Formula; Space group; System; Method; Remark; Result
GaAl3N4; No. 6; -; DFT-PBEsol; without LO-TO splitting; highest zone-center phonon frequency 725 cm-1
GaRu2Al; No. 225; -; PET-OMat-S (machine-learned potential); without LO-TO splitting; highest zone-center phonon frequency 303 cm-1
Co3PdMn2; No. 156; [0001], [11-20] shear strain component = +4.5%; PET-OMat-S (machine-learned potential); -; "energy relative to the unstrained cell 5.504 meV/atom; shear stress 3.253 GPa"
GeSi5; No. 44; -; revPBE; -; lowest optical phonon at the zone centre (negative if imaginary) 119.0 cm⁻¹